DFT results

ThNBr (P4/nmm), Mn on Th's site, in the growth that favours it most / r2SCAN+rVV10 with HSE06 band edges (remark: further charges may be stable) / defect formation enthalpy with the Fermi energy at midgap: 1.29 eV
Ag3PdF7 (Cm) / DFT-r2SCAN / root mean square displacement (RMSD) of Ag along the crystallographic a axis at 298 K: 0.127 Å / rms vibrational amplitude of Ag in the b direction at 298 K: 0.172 Å / square root of the c-axis mean-square displacement (MSD) of Ag at 298 K: 0.145 Å / root mean square displacement (RMSD) of Pd along the crystallographic a axis at 298 K: 0.103 Å / rms vibrational amplitude of Pd in the b direction at 298 K: 0.103 Å / square root of the c-axis mean-square displacement (MSD) of Pd at 298 K: 0.112 Å
orthorhombic Zn<sub>8</sub>IrRh<sub>2</sub> (#71) / DFT-r2SCAN / EFG V<sub>zz</sub> (Ir): 11.6 ×10²¹ V/m² / (V<sub>xx</sub> − V<sub>yy</sub>)/V<sub>zz</sub> at the Ir site: 0.21 / absolute value of eQV_zz/h at the iridium nucleus: 228 MHz / max. NQR freq. (Ir): 115 MHz
tetragonal scheelite VBiO<sub>4</sub>, at the r²SCAN equilibrium geometry / evGW0 / calculated E<sub>g</sub> (direct): 3.68 eV
monoclinic OsRuSb<sub>4</sub> (#10) / DFT-r2SCAN / EFG V<sub>zz</sub> (Os): 34.7 ×10²¹ V/m² / (V<sub>xx</sub> − V<sub>yy</sub>)/V<sub>zz</sub> at the Os site: 0.64
orthorhombic RhPdMnS<sub>4</sub> (#74) / r2SCAN with spin–orbit coupling / orbital moment μ<sub>L</sub> of Pd for spins parallel to the a axis: 0.028 μ_B / orbital moment μ<sub>L</sub> of Pd for b-axis magnetisation: 0.042 μ_B / orbital moment μ<sub>L</sub> of Rh for b-axis magnetisation: 0.005 μ_B
tetragonal Pt<sub>2</sub>VMg (#123) / DFT-r2SCAN / (V<sub>xx</sub> − V<sub>yy</sub>)/V<sub>zz</sub> at the V site: 0.10
La2Pd2AsPO2 (P4mm) / DFT-r2SCAN / √⟨u²⟩ per Cartesian component for La at 298 K: 0.077 Å / √⟨u²⟩ per Cartesian component for Pd at 298 K: 0.101 Å / √⟨u²⟩ per Cartesian component for As at 298 K: 0.094 Å / √⟨u²⟩ per Cartesian component for P at 298 K: 0.099 Å / √⟨u²⟩ per Cartesian component for O at 298 K: 0.085 Å